DFT results

Formula; Space group; Theory; RI at 589 nm (polarization ⊥ c); Index of refraction for c-polarized light (589 nm)
tetragonal DyAgTe2; P-421m, No. 113; r²SCAN+rVV10 shifted to the HSE06 gap; 3.79; 3.71